First-principles data

| crystal | space group | case | theory | result |
|---|---|---|---|---|
| PdNi₂Ti | P4/mmm | - | r2SCAN | magnetic moment per atom 0.00 μ_B/atom |
| Ra(NO3)2 | P21/m | - | r2SCAN+rVV10 | mass density 4.19 g cm⁻³; energy relative to competing phases 30 meV/atom; E_coh 4.33 eV per atom |
| Ga2TiSe4 | P3m1 | (11-20) surface | r2SCAN | surface energy γ 0.62 J m-2 |
| vanadyl arsenate | P4/n | - | r2SCAN | magnetic moment per atom 0.00 μ_B/atom |
| AgNb₃(001) slab | P4/nmm | - | r2SCAN | surface energy γ 1.40 J m-2 |
| Ta₂Zn₂NaF₁₅ | R3̄c | - | r2SCAN | formation energy -3.17 eV per atom |
| Sc4ZrN4 | C2/m | - | r2SCAN | formation energy -1.93 eV per atom |
| Ba5Ta4O15 | P63mc | - | HSE06 | magnetic moment per atom 0.00 μ_B/atom |